DFT results

| Crystal | Space group | System | Functional | Remark | Electron effective mass [m₀] |
|---|---|---|---|---|---|
| CSe<sub>2</sub> | P4<sub>2</sub>/mnm, #136 | +2.25% shear, axes [110] and [001] | rVV10 | doubtful | 0.83 |